Calculated properties

With PW91, we obtain for Cu3Au-type Pt3In a density of electronic states g(E) within roughly 0.4 eV on either side of the Fermi level of 0.657 states/eV per atom.